| compound | symmetry | theory | remark | bulk modulus [GPa] |
|---|---|---|---|---|
| InAlPSb | P3m1 | PET-OMat-S (machine-learned potential) | - | 52 |
| ordered RaBe2As1.5P0.5 | Amm2 | PET-MAD-S 1.6 (machine-learned potential) | - | 56 |
| B2AlP2As | I-4m2 | GGA-PBEsol | - | 124 |
| HfMnFe6Al4 | C2/m | r²SCAN | doubtful: it relaxed to a cell whose proportions differ from the given one's by over 8% | 115 |
| LaY2Tl3Se6 | C2/m | SevenNet-l3i5 (machine-learned potential) | - | 38 |
| IrCoSi2 | Pmn21 | GGA-PBEsol | - | 222 |
| SrAu3 | R-3m | PET-OMat-S (machine-learned potential) | - | 56 |
| Al2AsSbO8 | Cmmm | GGA-PBEsol | - | 219 |
| BaZrV2O8 | P-3m1 | HISS+SOC | - | 72 |
| YZrSb | P4/nmm | SevenNet-0 (machine-learned potential) | - | 80 |
| SrAg2GaGe | I4mm | r²SCAN | - | 67 |
| Zr2Co2Ni | Immm | EAM (force field) | - | 145 |
| Mo4GaC2As | P-6m2 | PET-OMAD-S (machine-learned potential) | - | 192 |
| HgZn5Te6 | C222 | Stillinger-Weber (force field) | - | 52 |
| ordered Ta0.75Nb0.25AsSe | Pm | MACE-MPA-0 (machine-learned potential) | doubtful: it relaxed to a cell whose proportions differ from the given one's by over 8% | 113 |
| NiGaAs | F-43m | GGA-PBEsol | - | 123 |
| MgZrAuPd | F-43m | HSE | - | 126 |
| ordered Mg0.5Zn1.5Ni | P6/mmm | GGA-PBEsol | - | 115 |
| CoPt3Si8 | Pm-3m | SOGGA | - | 184 |
| LaYCu2O2Te2 | P4mm | HSE | - | 74 |
| GaAl2P2Sb | I-4m2 | PET-MAD-S 1.6+D3(BJ) (machine-learned potential) | - | 70 |
| BaV2PdO8 | P-3 | SevenNet-l3i5 (machine-learned potential) | - | 29 |
| I2BrF | C2/m | rVV10 | - | 13 |
| CuHgInTe2S | P1 | MACE-MPA-0 (machine-learned potential) | - | 39 |
| Al2CTe | P-4m2 | GGA-PBEsol | - | 93 |
| BaPbSe2 | P4/mmm | WC | - | 48 |
| GaPOSe3 | P1 | GGA-PBEsol | - | 22 |
| Ta5Pd2 | I4/mmm | EAM (force field) | - | 178 |
| SnHf2SiO8 | C2/m | r²SCAN | doubtful: two programs disagree under PBEsol | 235 |
| Be2CdS2Se | Cmc21 | PET-OMat-S (machine-learned potential) | - | 72 |
| FeGaPb | F-43m | vdW-DF-cx | not the ground state | 68 |
| BaGaAs | P3m1 | GGA-PBEsol | - | 43 |